Calculated properties

| crystal | system | functional | remark | initial-state In 1s binding-energy shift (relative to its element's mean in the defect-free film) [eV] | initial-state In 1s binding-energy shift (relative to the same atom without the defect) [eV] |
|---|---|---|---|---|---|
| a-InGaZnO4 (low density, 5.24 g/cc) | In atom (bonded to 5 O; 3.90 Å from the defect) at an O vacancy (charge 0; the missing O was bonded to 1 Ga and 2 Zn; nearest metals Zn at 1.4 Å, Zn at 1.6 Å, Ga at 1.6 Å, Zn at 3.5 Å and Ga at 3.6 Å) | r²SCAN | not checked against measurements; a learned potential made the glass; with the core hole its sign may differ | 0.00 | -0.04 |